DFT results

Ge2Si (#119) (applied [001]–[110] shear of +3%) was studied in r2SCAN meta-GGA, where its energy difference ΔE with respect to the unstrained lattice equals 4.482 meV atom⁻¹ and its tangential stress equals 2.210 GPa. thortveitite (Sc2Si2O7) (C2/m) (+0.5% uniaxial strain along [001]) was studied in MACE-MPA-0+D3(BJ) (machine-learned potential), where its energy difference ΔE with respect to the unstrained lattice equals 0.148 meV atom⁻¹ and its uniaxial stress (tension positive) equals 0.815 GPa. HfZrTiS6 (Cm) (+2.4% uniaxial strain along [010]) was studied in r2SCAN+D3(BJ), where its energy difference ΔE with respect to the unstrained lattice equals 5.209 meV atom⁻¹ and its uniaxial stress (tension positive) equals 3.193 GPa. Within r2SCAN meta-GGA, inverse perovskite InNTi3 (ε_biax = -1% in the (001) plane) is found to have an energy difference ΔE with respect to the unstrained lattice of -3.556 meV atom⁻¹ and a ⟨σ_∥⟩ (tension positive) of 1.571 GPa. Within OFR2, strontium dioxide (#63) (+2% (001) biaxial strain, out-of-plane dimension fixed) is found to have an energy difference ΔE with respect to the unstrained lattice of 5.457 meV atom⁻¹ and a ⟨σ_∥⟩ (tension positive) of 2.621 GPa. θ-Al2O3 (C2/m) (+2% biaxial strain in the (001) plane) was studied in DFT-LDA, where its energy difference ΔE with respect to the unstrained lattice equals 8.802 meV atom⁻¹ and its ⟨σ_∥⟩ (tension positive) equals 7.936 GPa. Within r2SCAN+rVV10, Ba2Cd2Cu2S5 (#12) (ε_[001] = -2%, uniaxial) is found to have an energy difference ΔE with respect to the unstrained lattice of 2.183 meV atom⁻¹ and a uniaxial stress (tension positive) of -1.582 GPa. Within DFT (PBEsol), Cl4CsK3 (#65) (ε_biax = +3% in the (010) plane) is found to have an energy difference ΔE with respect to the unstrained lattice of 7.042 meV atom⁻¹ and a ⟨σ_∥⟩ (tension positive) of 1.032 GPa. Within r2SCAN+D3(BJ), chalcopyrite magnesium silicon arsenide (ε_biax = +3% in the (001) plane) is found to have an energy difference ΔE with respect to the unstrained lattice of 8.792 meV atom⁻¹ and a ⟨σ_∥⟩ (tension positive) of 2.000 GPa. Within r2SCAN+rVV10, GST-124 (#160) (applied [1-100]–[0001] shear of +0.75%) is found to have an energy difference ΔE with respect to the unstrained lattice of 0.073 meV atom⁻¹ and a tangential stress of 0.110 GPa. Al2GaIn3N6 (#156) (ε_biax = +1.2% in the (0001) plane) was studied in DFT (PBEsol), where its energy difference ΔE with respect to the unstrained lattice equals 3.518 meV atom⁻¹ and its ⟨σ_∥⟩ (tension positive) equals 3.532 GPa. Cs3RbCu2P2 (Pm) (-1.2% biaxial strain in the (100) plane) was studied in DFT (PBEsol), where its energy difference ΔE with respect to the unstrained lattice equals 0.476 meV atom⁻¹ and its ⟨σ_∥⟩ (tension positive) equals -0.189 GPa.